1. amorphous Si54Na30Zr16 oxide: r2SCAN with HSE06's shift (remark: a learned potential made the glass) calculated band gap energy by the Tauc method 6.03 eV, refractive index at a wavelength of 633 nm 1.598
2. melt-quenched amorphous SiB1.31C1.138 (density 2.112 g/cm³): r2SCAN+rVV10 (remark: a learned potential made the glass) modulus of elasticity in tension 160 GPa, mean bond distance 1.841 Å, ΔEf 0.344 eV/atom, scalar pressure -5.1 GPa
3. melt-quenched amorphous Sn-In-Hf-Zn-O (cation ratio Sn:In:Hf:Zn = 51:23:17:9): r2SCAN+rVV10 (remark: a learned potential made the glass) mass density 7.036 g/cm3, modulus of elasticity in tension 121 GPa, average number of nearest neighbors per cation 5.73, mean bond distance 2.090 Å, ΔEf -2.09 eV/atom
4. melt-quenched amorphous Al-Si-O (cation ratio Al:Si = 75:25): r2SCAN with HSE06's shift (remark: a learned potential made the glass) calculated band gap energy by the Tauc method 5.83 eV, refractive index at a wavelength of 633 nm 1.643
5. melt-quenched amorphous HZO (Hf:Zr = 85:15): r2SCAN (remark: a learned potential made the glass) static dielectric constant 19.6
6. amorphous Hf75Al16Nb9 oxide: r2SCAN+rVV10 (remark: a learned potential made the glass) mass density 8.131 g/cm3, modulus of elasticity in tension 136 GPa, average number of nearest neighbors per cation 6.03, mean bond distance 2.060 Å, ΔEf -3.56 eV/atom
7. melt-quenched amorphous Si-La-Ti-B-O (cation ratio Si:La:Ti:B = 58:16:15:11): r2SCAN (remark: a learned potential made the glass) static dielectric constant 8.22
8. melt-quenched amorphous Si28.8Zr3.6B3.2O54.1N10.3: r2SCAN (remark: a learned potential made the glass) static dielectric constant 5.34